Computed values

YSc2Al2N5 [R3m], -2% biaxial strain in the (0001) plane | PET-MAD-S 1.6+D3(BJ) (machine-learned potential) | strain energy: 14.34 meV per atom | mean biaxial stress (tension positive): -11.41 GPa
ZnCoO2 [P3m1], +1.5% biaxial strain in the (0001) plane | PBEsol (remark: not the ground state) | average vF: 1.100 10⁵ m/s | maximum local spin moment: 2.469 μB